DFT results

We ran HSE06 at r2SCAN's lattice on a Li atom occupying a Ga lattice site neighboring a Ca atom occupying a Ga lattice site (LiGa–CaGa) in GaN (gallium mononitride) (charge -2, Cs symmetry, local vibrational mode: the highest of 5 found about its light atoms, mainly a stretch of N-Li, in a phonon gap) (remark: its lab check passed, but had no case like this; the defect has a further local mode, which wasn't calculated; further local modes may be missing) and found that its harmonic wavenumber is 496 cm-1.